We ran DD-PBE0 on HSE06 geometries on a N antisite on the Ga site in wurtzite gallium nitride (space group P63mc, hexagonal) (charge +3, spin 1/2, about Cs symmetry, nucleus: Ga with 4 N at 1.94 to 1.96 Å, 4.73 Å from the atom with the most spin, mean of 2 alike) (remark: the isotropic part lacks core polarization) and found that its ⁶⁹Ga isotropic hyperfine coupling is 2.06 MHz and its Ga-69 dipolar hyperfine constant A_dip (A∥ = A_iso + 2A_dip) is 2.39 MHz.
When Pca21-phase ZrO2 doped with 3.12% Y and 3.12% Sc (cation-site basis) and containing 1.56% compensating O vacancies (O-site basis) (zero pressure, one Zr30YScO63 SQS) is calculated with r2SCAN+rVV10, the volume/cation is 34.10 Å³ and the mean polar off-site displacement of the anion sublattice from fluorite is 0.271 Å.
When OH⁻-mediated Ga–P bond scission in the GaP model cluster Ga(OH)2(H2O)-PH2 in water (extra explicit H2O: 3, etchant: 1 mol/L, reaction type: hydrolysis) is calculated with ωB97M-V/C-PCM//B3LYP-D4 (remark: this method missed its lab check; in ωB97M-V/SMD it lies below a neighboring minimum, so is no barrier from that side; includes the metal's uptake of water; the metal may hold too few waters), the Gibbs energy ΔG of transition state 2 (transfer of hydrogen) relative to the infinitely separated reactants at 25 °C is -1.3 kJ mol⁻¹.
When MoF5/SiH4 thermal ALD of MoSi2 (MoF5 dosed first) on Si-terminated t-MoSi2(112) (t = tetragonal) (doses: 10 Pa for 2 s then 100 Pa for 10 s, with 5 s purges) is calculated with a mean-field microkinetic model on rev-vdW-DF2 (worse than guessing on published processes) (remark: this model missed its lab check; growth from the precursor alone may be false; saturation is unsure, as dense layers rebuild the surface; by-products leave only because the model's crowding weakens their binding; unlimited, CVD-like growth from an endless supply of gas, off the film's composition), the net Mo growth per cycle at 200 °C is 2000 atoms/nm², the net Si growth per cycle at 200 °C is 0.15 atoms/nm², the net Mo growth per cycle at 300 °C is 670 atoms/nm² and the net Si growth per cycle at 300 °C is 27 atoms/nm².